Compound, Symmetry, System, Method, Remark, Result
BeZnTe2, P-4m2, "neutral H interstitial, 32-atom cell", DFT-PBEsol, -, calculated HOMO-LUMO gap 0.235 eV
Ca2 Cl2 Ni1 O10 Te4, P-1, "V_{Te}× defect (3-fold site), 38-atom host supercell", DFT-HSE06, -, calculated HOMO-LUMO gap 1.379 eV; net spin magnetic moment per cell 4 μ_B; maximum local spin moment 0.890 μ_B
ordered ZnGe0.5Si0.5As2, I-42m, "Al_{Si} defect, sublattice concentration 1/4", DFT-PBEsol, -, calculated HOMO-LUMO gap 0.000 eV
Ge1 S2, I-42d, "Ir_{Ge} defect, sublattice concentration 1/10", DFT-HSE06, -, calculated HOMO-LUMO gap 0.671 eV; net spin magnetic moment per cell 1 μ_B; maximum local spin moment 0.473 μ_B
wurtzite-derived Zn2PN3, -, "Co_{P} defect, sublattice concentration 1/6", r²SCAN+rVV10, -, calculated HOMO-LUMO gap 0.615 eV
As2 Ga6 P1 Sb3, P1, -, MS1, -, calculated HOMO-LUMO gap 0.000 eV
ordered Mg0.4Cd0.4Zn0.2Te, I-4m2, "In_{Cd} defect, dopant: In, 25%", DFT-HSE06, -, calculated HOMO-LUMO gap 0.000 eV
YPd3Se4, Pm-3n, "neutral Pd-on-Se antisite, 32-atom cell", HISS, -, calculated HOMO-LUMO gap 0.000 eV
Al2 In3 N3 P2, Cm, -, r²SCAN+D3(BJ)-ATM, -, calculated HOMO-LUMO gap 0.065 eV
As1 Ga6 P4 Sb1, P3m1, "Ge_{P} defect (site 4 of 4), sublattice concentration 1/16", DFT-HSE06, -, calculated HOMO-LUMO gap 0.000 eV
cinnabar CdTe, P3_121, "As_{Cd} defect, sublattice concentration 1/12", WC, -, calculated HOMO-LUMO gap 0.000 eV
beta-V2O5, -, "Pb_{V} defect (4-fold site), sublattice concentration 1/8", DFT (LDA), -, calculated HOMO-LUMO gap 0.514 eV
Ge4 Se1 Sn3 Te6, R3m, "As_{Se} defect, sublattice concentration 1/4", DFT-PBEsol, -, calculated HOMO-LUMO gap 0.000 eV
As1 Ir1 Te1, P2_1/c, "V_{Ir}× defect, 24-atom host supercell", DFT-HSE06, -, calculated HOMO-LUMO gap 0.000 eV
Ba2 La1 O6 Ru1, P-1, "Lu_{Ba} defect, sublattice concentration 1/6", DFT-HSE06, not the ground state, calculated HOMO-LUMO gap 0.318 eV; net spin magnetic moment per cell 8 μ_B
As1 Ga3 P2, P6_3mc, "V_{P}× defect (site 1 of 2), 36-atom host supercell", M08-SO, -, calculated HOMO-LUMO gap 0.000 eV; maximum local spin moment 0.155 μ_B
Sr4Bi2O, P21/m, "H substituting for O, 1 in 4", DFT-PBEsol, -, calculated HOMO-LUMO gap 0.000 eV
ordered Hf0.75Zr0.25SSe, P2/m, "Sb_{Se} defect (next to 3 Hf), sublattice concentration 1/8", HSE06+D3(BJ), -, calculated HOMO-LUMO gap 0.000 eV
stannite Cu2CdSnSe4, I-42m, "P substituting for Cu, 12.5% P", DFT-PBEsol, -, calculated HOMO-LUMO gap 0.048 eV
C2 S2 Sc3 Y1, P3m1, "C_{i}× defect, 32-atom host supercell", DFT-PBEsol, -, calculated HOMO-LUMO gap 0.000 eV
In5AlAs4Sb2, P1, "neutral Cu interstitial, 24-atom cell", SCAN, -, calculated HOMO-LUMO gap 0.000 eV
Al2 B2 Ga1 N5, Imm2, "Si_{Ga} defect, sublattice concentration 1/5", DFT-r2SCAN, -, calculated HOMO-LUMO gap 0.000 eV
As2 Ga3 In3 Sb4, Pmm2, "Al_{Ga} defect (site 1 of 3), sublattice concentration 1/6", PBEsol+D3(BJ), -, calculated HOMO-LUMO gap 0.020 eV
ordered Sn0.5Ge0.5S0.25Te0.75, Pm, "V_{Sn}× defect (2-fold site), 32-atom host supercell", DFT-HSE06, -, calculated HOMO-LUMO gap 0.000 eV